DFT-r2SCAN predicts that beta-zinc tetraborate (at 300 K) has a lattice thermal conductivity κL of 24 W/(m·K), an isotopically pure lattice thermal conductivity of 24 W/(m·K), a κph with boundary scattering for 100 nm grains of 11 W/(m·K), a lattice thermal diffusivity αL of 8.6 mm²/s, an isochoric heat capacity Cv of 2.76 MJ/(m³ K) and a heat-capacity-weighted anharmonic linewidth (% of frequency) of 0.76.